Q: What does LDA+U give for the (100) surface of copper(II) tantalate [P-1, #2] (7.3 Å film) (remark: not the ground state; doubtful: it includes the strain energy of another functional's geometry)?
A: The surface energy σ is 1.0 J/m2.